First-principles data

PBEsol run on tetragonal tungsten disilicide (WSi₂) [I4/mmm, No. 139], random substitution of tungsten by silicon, 37% of W sites, equivalent to 12.2 per 100 total lattice sites (remark: the lattice partly rebuilt itself on relaxing) finished: density of states at the Fermi level = 0.30 states/(eV atom)
HSE06 on r2SCAN+rVV10 geometries run on antipolar orthorhombic Pbca Hf₀.₇₅Zr₀.₂₅O₂ with 4.69% uncompensated O vacancies on the O sites, cell and ions relaxed to zero stress, single Hf₂₄Zr₈O₆₁ SQS cell (remark: not checked against measurements) finished: energy relative to the polar Pca21 phase = -12.0 meV per formula unit
RPBE//rev-vdW-DF2 run on orthorhombic platinum silicide (PtSi) [Pnma, No. 62], (100) slab, outer planes as cut: Si/Pt2/Si/Si at depths of 0.0/1.0/2.0/2.8 Å, axes: 5.7 × 3.6 × 6.0 Å (remark: not checked against measurements) finished: surface energy = 1.22 J/m²
transition-state theory on r2SCAN+rVV10 run on clean (100)-oriented TiN surface, reaction [C4H7O]* + Hf(NMe2)4 → NMe2* + [C4H7O]Hf(NMe2)3* (Hf(NMe2)4 = tetrakis(dimethylamido)hafnium) at a full inhibitor layer of butanal (bound by butanal → C4H7O* + ½ H2; 5.6 per nm²), A = 1.78 nm², P = 10 Pa (remark: not checked against measurements; from a constrained structure, not a true saddle; the final products' energy is unknown; with estimated vibrations) finished: log10 of the net rate per site in s⁻¹, ignoring competing reactions (150 °C) = -40.2, log10 of the net rate per site in s⁻¹, ignoring competing reactions (250 °C) = -34.0, log10 of the net rate per site in s⁻¹, ignoring competing reactions (350 °C) = -29.7
B3LYP-D4/C-PCM run on third transition state in the aqueous cleavage of the Si-C bond of Si(NH2)3-CH2SiH3 (a cluster model of SiCN) by water, 3 further explicit waters, in pure water, associative path; at this point: Si-C breaks and H transfer finished: Si-C distance (bond to the leaving group) = 2.921 Å, magnitude of the imaginary frequency = 249 cm-1
detailed balance with unit sticking on optB88-vdW//rev-vdW-DF2 run on CH2CO adsorbed on Cu(111) (remark: the same calculation in rev-vdW-DF2 missed its lab check on binding energies) finished: log10 of the desorption rate constant in s⁻¹ (200 °C) = 11.7, log10 of the desorption rate constant in s⁻¹ (300 °C) = 12.3, log10 of the desorption rate constant in s⁻¹ (400 °C) = 12.7
LAK run on tetragonal CsRu₂As₂ [I4/mmm, No. 139], cell and coordinates from the r²SCAN meta-GGA finished: ballistic conductance per area (across the (001) plane) = 0.116 ×10¹⁵ S/m², ballistic conductance per area (across the (100) plane) = 0.388 ×10¹⁵ S/m², ballistic conductance per area (across the (110) plane) = 0.400 ×10¹⁵ S/m², ballistic conductance per area (across the (101) plane) = 0.382 ×10¹⁵ S/m², ballistic conductance per area (across the (111) plane) = 0.398 ×10¹⁵ S/m²
ωB97M-V//ωB97X-D3(BJ) run on the gas-phase dissociation SiF3(OH)⁺ → SiF3⁺ + OH (remark: not checked against measurements) finished: dissociation energy at 0 K = 2.22 eV
ωB97X-D3(BJ) run on gaseous WOCl4(AsH3)⁻, doublet, anion of: (arsine)tetrachlorooxotungsten finished: W-O distance = 1.678 Å, W-Cl distance (center to ligand) = 2.378 Å, W-As distance = 2.890 Å, smallest As-W-Cl angle = 75 degrees, largest As-W-Cl angle = 81 degrees, As-W-O angle = 177 degrees
HSE06 on r2SCAN geometries run on low-density a-InGaZnO₄ (ρ = 4.75 g/cm³), Zn atom (neighbours O at 1.85, 1.85 and 2.09 Å; H at 1.68 Å; nearest metal Ga at 3.10 Å; 1.68 Å from the defect) at interstitial H (charge 0; as H on metal; nearest metals Zn at 1.7 Å, Ga at 2.0 Å, Zn at 3.3 Å, Zn at 3.7 Å and In at 3.7 Å) (remark: a learned potential made the glass; the structure isn't a minimum in HSE06; this form is never the stable one in HSE06) finished: net s spin on the atom (in its PAW sphere) = -0.020 electrons, net p spin on the atom (in its PAW sphere) = 0.009 electrons, net d spin on the atom (in its PAW sphere) = 0.095 electrons
rev-vdW-DF2 run on dissociation step Mo(HBr)(NH)Br₂(ad) → Mo(NH)Br₂(ad) + HBr(ad) on β-Mo₂N(001) with mixed Mo/N termination (remark: this method puts whole depositions too far uphill) finished: reaction energy (each species adsorbed separately) = -0.16 eV
scalar-relativistic r2SCAN run on isolated Be⁰–Hg⁰ atom pair, lowest of the calculated electronic states finished: energy of the next electron configuration found above the lowest (0.7 Å apart) = 0.88 eV, energy of the next electron configuration found above the lowest (0.8 Å apart) = 0.52 eV, energy of the next electron configuration found above the lowest (0.9 Å apart) = 0.28 eV, energy of the next electron configuration found above the lowest (1 Å apart) = 0.27 eV, energy of the next electron configuration found above the lowest (1.1 Å apart) = 0.29 eV, energy of the next electron configuration found above the lowest (1.2 Å apart) = 0.28 eV